First-principles data

r²SCAN, against HSE06's band edges predicts that O vacancy in Y3AlO6 in R-3 has an oxygen vacancy donor level below the conduction band minimum of 2.08 eV and an acceptor ionization energy of 5.72 eV.

r²SCAN, against HSE06's band edges predicts that a vacant O site in La₃Sc₅O₁₂ in Pm has an oxygen vacancy donor level below the conduction band minimum of 1.65 eV, an acceptor ionization energy of 4.88 eV and a depth of the defect's deepest level from the nearer band edge of 2.39 eV.

r²SCAN, against HSE06's band edges gives O vacancy in Hf3SnO8 in C2/c an oxygen vacancy donor level below the conduction band minimum of 2.97 eV and a depth of the defect's deepest level from the nearer band edge of 2.85 eV.

r²SCAN, against HSE06's band edges gives a vacant O site in andalusite-type Al₂GeO₅ an oxygen vacancy donor level below the conduction band minimum of 3.11 eV and a depth of the defect's deepest level from the nearer band edge of 2.59 eV.